Simulation summary

| compound | case | functional | remark | C_Q (e²qQ/h) of ¹⁷O [MHz] | quadrupolar asymmetry parameter η_Q |
|---|---|---|---|---|---|
| amorphous InGaZnO4 of low density (5.24 g/cm³) | O atom (bonded to 1 Ga and 2 Zn; 3.16 Å from the defect) at interstitial H (charge -1; as a hydroxyl; nearest metals Zn at 2.3 Å, Zn at 2.6 Å, In at 2.9 Å, In at 3.0 Å and In at 3.3 Å) | DFT (r2SCAN) | such values missed their lab check; a learned potential made the glass; metals trap two of the electrons, and in HSE06 such forms are almost never as stable as charge +1 | 4.12 | 0.53 |